Simulation summary

reaction MoH* → Mo* + H* on Mo/N-terminated β-Mo2N(001) / rev-vdW-DF2 (remark: this method puts whole depositions too far uphill) / reaction energy (each species adsorbed separately): 0.17 eV
AlN(10-10), with one NH2 on each top Al and one H on each top N, etch step *Al + *NH2 + HCl(g) → *Al-Cl + NH3(g) (HCl turning NH2 into NH3), 0.93 nm² cell / RPBE//r²SCAN+rVV10 (remark: not checked against measurements) / reaction energy (from the separated reactants to the separated products): -0.86 eV / reaction energy (from the separated reactants to the separated products, at the best site found): -0.97 eV